With GGA-PBEsol, we obtain for zinc-blende NbN (space group F-43m) (at 1.5 GPa) a computed energy band gap of 0.0 eV. As measured, NbN (phase not stated) at ambient pressure has a band gap of 0 eV (a metal, no gap).
With PET-OMAD-S (machine-learned potential), we obtain for Al3In3Se2S4 (space group P1) an E_f of -0.7 eV atom⁻¹.
With SevenNet-0+D3(BJ) (machine-learned potential), we obtain for Cd1 F6 Hf1 (space group P4/mmm) (ε_biax = -2.25% in the (001) plane) an atomic volume of 20 Å3/atom.
With r²SCAN, we obtain for Al1 In1 O6 W1 (space group P-31c) (ε_biax = -2.4% in the (11-20) plane) a ΔE vs. the undeformed cell of 13.80 meV/atom and a mean biaxial stress (tension positive) of -8.235 GPa.